hexagonal GaN, N vacancy defect adjacent to a substitutional Mn impurity at the Ga site, charge +2, spin 3/2, about Cs symmetry, nucleus: Ga with 3 N at 1.89 to 1.90 Å, 3.48 Å from the atom with the most spin, mean of 2 alike; PBEsol on HSE06 geometries (remark: may be spin-contaminated; the isotropic part lacks core polarization); Fermi contact term for ⁶⁹Ga: -29.2 MHz; Ga-69 dipolar hyperfine constant A_dip (A∥ = A_iso + 2A_dip): -6.36 MHz
beta-Ga₂O₃, substitutional Zn impurity at the Ga site adjacent to a substitutional In impurity at the Ga site, charge 0, spin 1/2, on the Ga site with 4 O at a mean 1.84 Å and the Ga site with 6 O at a mean 2.00 Å, about Cs symmetry, nucleus: Ga with 4 O at 1.83 to 1.87 Å, 4.44 Å from the atom with the most spin, mean of 2 alike; r2SCAN on HSE06 geometries (remark: the isotropic part lacks core polarization; in a test radical the isotropic part was over 25% off the all-electron value); Fermi contact term for ⁶⁹Ga: -6.23 MHz; Ga-69 dipolar hyperfine constant A_dip (A∥ = A_iso + 2A_dip): 0.68 MHz